{"formula": "SnSb2Te4", "case": "2D form, double layer, interlayer rotation 180°, Te–Te eclipsed across the interface", "xc": "rVV10", "adhesion energy between the two layers [J/m²]": 0.244}